DFT results

| formula | space group | method | result |
|---|---|---|---|
| BO | Pnnm | r2SCAN+rVV10 | mass density 2.23 g/cm³; ΔE vs. competing phases 230 meV atom⁻¹; atomisation energy per atom 6.53 eV atom⁻¹ |
| Y₂Ge₃N₄ | P2₁/c, #14 | DFT-r2SCAN | ΔH_f -0.84 eV atom⁻¹ |
| ZrSe₂S | P2₁/m, #11 | G₀W₀@r2SCAN (with r2SCAN's spin-orbit coupling added) | theoretical lowest direct energy gap at the G0W0 level including spin–orbit interaction 1.54 eV; theoretical energy of the minimum direct gap above E_g in G₀W₀ with SO coupling 0.07 eV |
| MnIrAl₂(101) | P4/mmm, #123 | DFT-r2SCAN | E_vac − E_F 4.09 eV |